{"formula": "CaLaRu₄Si₄", "sg": "P4/mmm, No. 123", "xc": "r2SCAN+rVV10", "ρ [g/cm³]": 6.71, "ΔE vs. competing phases [meV atom⁻¹]": 4, "cohesive energy of the solid [eV/atom]": 6.10, "density of states at the Fermi level [per eV per atom]": 0.44}
{"formula": "Li2AgF3", "sg": "P-3m1", "xc": "r2SCAN", "ρ [g/cm³]": 4.99, "ΔE vs. competing phases [meV atom⁻¹]": 19, "cohesive energy of the solid [eV/atom]": 3.92}
{"formula": "AuZn5", "sg": "P-62m", "xc": "r2SCAN", "ρ [g/cm³]": 9.99, "ΔE vs. competing phases [meV atom⁻¹]": 1, "cohesive energy of the solid [eV/atom]": 1.92, "density of states at the Fermi level [per eV per atom]": 0.15}
{"formula": "Ca₄YO₄N", "sg": "I4/mmm, No. 139", "xc": "r2SCAN+rVV10", "ρ [g/cm³]": 3.92, "ΔE vs. competing phases [meV atom⁻¹]": 20, "cohesive energy of the solid [eV/atom]": 5.95}
{"formula": "Ga₂S₃ (gallium(III) sulfide)", "sg": "Imm2, No. 44", "xc": "PBEsol", "ρ [g/cm³]": 3.66, "expt.": "Ga2S3 (β): density = 3.63 g/cm³ (300 K)"}
{"formula": "LaRu₂Ga₂C", "sg": "P4/mmm, No. 123", "xc": "r2SCAN", "ρ [g/cm³]": 8.45, "ΔE vs. competing phases [meV atom⁻¹]": -10, "density of states at the Fermi level [per eV per atom]": 0.66}
{"formula": "SrAcTi₂O₆", "sg": "Fm3̄m, No. 225", "xc": "r2SCAN", "ρ [g/cm³]": 6.82, "ΔE vs. competing phases [meV atom⁻¹]": -13, "cohesive energy of the solid [eV/atom]": 6.70}
{"formula": "YTeI", "sg": "Pmmn", "xc": "r2SCAN+rVV10", "ρ [g/cm³]": 5.00, "ΔE vs. competing phases [meV atom⁻¹]": 4, "cohesive energy of the solid [eV/atom]": 4.42}
{"formula": "KTiF5", "sg": "C2/m", "xc": "r2SCAN", "ρ [g/cm³]": 2.90, "cohesive energy of the solid [eV/atom]": 4.97}
{"formula": "double perovskite Cs₂AgAsCl₆", "sg": "Fm3̄m, No. 225", "xc": "r2SCAN+rVV10", "ρ [g/cm³]": 3.97, "ΔE vs. competing phases [meV atom⁻¹]": -5, "cohesive energy of the solid [eV/atom]": 3.07}
{"formula": "LaPd", "sg": "Cmcm, No. 63", "xc": "r2SCAN+rVV10", "ρ [g/cm³]": 8.10, "ΔE vs. competing phases [meV atom⁻¹]": -61, "cohesive energy of the solid [eV/atom]": 5.16, "density of states at the Fermi level [per eV per atom]": 0.69}
{"formula": "Hf₅Te₄", "sg": "I4/m, No. 87", "xc": "r2SCAN", "ρ [g/cm³]": 10.69, "ΔE vs. competing phases [meV atom⁻¹]": 27, "cohesive energy of the solid [eV/atom]": 5.26, "density of states at the Fermi level [per eV per atom]": 0.58}
{"formula": "Zn₃(BO₃)₂ (zinc orthoborate)", "sg": "Pnnm, No. 58", "xc": "r2SCAN", "ρ [g/cm³]": 5.00, "ΔE vs. competing phases [meV atom⁻¹]": 63, "cohesive energy of the solid [eV/atom]": 5.12}
{"formula": "HfTe5", "sg": "Cmcm", "xc": "r2SCAN+rVV10", "ρ [g/cm³]": 6.72, "ΔE vs. competing phases [meV atom⁻¹]": -13, "cohesive energy of the solid [eV/atom]": 3.70, "density of states at the Fermi level [per eV per atom]": 0.03, "expt.": "density = 6.806 g/cm³ (298 K, pycnometry)"}
{"formula": "Na₂TlAgBr₄", "sg": "P4/mmm, No. 123", "xc": "optB86b-vdW", "ρ [g/cm³]": 4.89, "ΔE vs. competing phases [meV atom⁻¹]": 80}
{"formula": "LaPtSb", "sg": "P6₃mc, No. 186", "xc": "r2SCAN", "ρ [g/cm³]": 9.90, "ΔE vs. competing phases [meV atom⁻¹]": -96, "cohesive energy of the solid [eV/atom]": 5.38, "density of states at the Fermi level [per eV per atom]": 0.20}
{"formula": "RaAuH₂", "sg": "I4/mcm, No. 140", "xc": "r2SCAN", "ρ [g/cm³]": 9.27, "ΔE vs. competing phases [meV atom⁻¹]": 63, "cohesive energy of the solid [eV/atom]": 2.81, "density of states at the Fermi level [per eV per atom]": 0.30}
{"formula": "ThIrP", "sg": "P6̄m2, No. 187", "xc": "r2SCAN", "ρ [g/cm³]": 12.64, "cohesive energy of the solid [eV/atom]": 6.86, "density of states at the Fermi level [per eV per atom]": 0.491}
{"formula": "MgPd4Ga3", "sg": "Im-3m", "xc": "r2SCAN", "ρ [g/cm³]": 9.33, "ΔE vs. competing phases [meV atom⁻¹]": 32, "cohesive energy of the solid [eV/atom]": 3.98, "density of states at the Fermi level [per eV per atom]": 0.38}
{"formula": "CdAs2", "sg": "I4122", "xc": "r2SCAN", "ρ [g/cm³]": 5.71, "ΔE vs. competing phases [meV atom⁻¹]": -31, "cohesive energy of the solid [eV/atom]": 2.42, "expt.": "density = 5.88 g/cm³ (tetragonal)"}
{"formula": "NaPb₂SbS₄", "sg": "Cm, No. 8", "xc": "r2SCAN+rVV10", "ρ [g/cm³]": 5.54, "ΔE vs. competing phases [meV atom⁻¹]": 13, "cohesive energy of the solid [eV/atom]": 3.53}
{"formula": "Cs₄WO₅", "sg": "C2, No. 5", "xc": "r2SCAN", "ρ [g/cm³]": 5.58, "cohesive energy of the solid [eV/atom]": 4.56}
{"formula": "ScPt₂Zn", "sg": "Fm3̄m, No. 225", "xc": "r2SCAN", "ρ [g/cm³]": 13.11, "ΔE vs. competing phases [meV atom⁻¹]": 62, "cohesive energy of the solid [eV/atom]": 5.20, "density of states at the Fermi level [per eV per atom]": 0.45}
{"formula": "NaAuTe", "sg": "Pmma, No. 51", "xc": "r2SCAN", "ρ [g/cm³]": 6.35, "ΔE vs. competing phases [meV atom⁻¹]": 15, "cohesive energy of the solid [eV/atom]": 2.87}